- Tl2TeCl6 (space group Fm-3m): DD-RSH-CAM with spin-orbit coupling computed E$_{g}$^dir − E$_{g}$ (DD-RSH-CAM) 0.27 eV
- ilmenite magnesium metastannate: DD-RSH-CAM with spin-orbit coupling computed E$_{g}$^dir − E$_{g}$ (DD-RSH-CAM) 0.22 eV
- defect chalcopyrite CdAl2S4 (space group I-4): DD-RSH-CAM with spin-orbit coupling computed E$_{g}$^dir − E$_{g}$ (DD-RSH-CAM) 0.05 eV
- LuBiO$_{3}$ (space group Pnma, no. 62): DD-RSH-CAM with spin-orbit coupling computed E$_{g}$^dir − E$_{g}$ (DD-RSH-CAM) 0.00 eV
- LiCd$_{2}$AlS$_{4}$ (space group I$\bar{4}$2m, no. 121): DD-RSH-CAM with spin-orbit coupling computed E$_{g}$^dir − E$_{g}$ (DD-RSH-CAM) 0.00 eV
- InGaSe3 (space group R3m): DD-RSH-CAM with spin-orbit coupling computed E$_{g}$^dir − E$_{g}$ (DD-RSH-CAM) 0.03 eV
- Cs$_{2}$SiSe$_{4}$ (space group C2/m, no. 12): DD-RSH-CAM with spin-orbit coupling computed E$_{g}$^dir − E$_{g}$ (DD-RSH-CAM) 0.04 eV
- Sr(N$_{3}$)$_{2}$ (strontium diazide) (space group I422, no. 97): DD-RSH-CAM with spin-orbit coupling computed E$_{g}$^dir − E$_{g}$ (DD-RSH-CAM) 0.00 eV
- Ge2SeS (space group R3m): DD-RSH-CAM with spin-orbit coupling computed E$_{g}$^dir − E$_{g}$ (DD-RSH-CAM) 0.49 eV
- BeCl$_{2}$ (beryllium dichloride) (space group I$\bar{4}$3m, no. 217): DD-RSH-CAM computed E$_{g}$^dir − E$_{g}$ (DD-RSH-CAM) 0.00 eV
- KMgP (space group P4/nmm, no. 129): DD-RSH-CAM computed E$_{g}$^dir − E$_{g}$ (DD-RSH-CAM) 0.04 eV
- ordered Mg$_{0.5}$Zn$_{0.5}$BeSe$_{2}$ (space group I$\bar{4}$, no. 82): DD-RSH-CAM with spin-orbit coupling computed E$_{g}$^dir − E$_{g}$ (DD-RSH-CAM) 0.00 eV